First-principles data

Within r2SCAN, oxygen interstitial near the heterointerface of an amorphous HfO2 film on amorphous In3GaZn2O8 (charge-dependent bonding (+2: 2 Hf + 1 O, -2: 3 Hf), 5.9 Å within a-HfO2 from interface 1) (remark: one site in one model; one charge is only metastable; the same calculation in HSE06 missed its lab check) is found to have a +1/0 trap level above the valence band edge of amorphous In3GaZn2O8 of -2.19 eV.
near-interfacial V_O in an amorphous Al2O3/In3GaZn2O8 bilayer, both layers amorphous (at a depth of 1.4 Å in amorphous Al2O3 from interface 2, 3-fold coordinated by Al) was studied in r2SCAN (remark: one site in one model; one charge is only metastable; a nearby site is lower; a lower state of another sort isn't counted; includes a wider rearrangement of the stack; not converged with the cell's size; a lower structure may be missing; the same calculation in HSE06 missed its lab check), where its +2/+1 trap level above the valence band edge of amorphous In3GaZn2O8 equals 2.51 eV.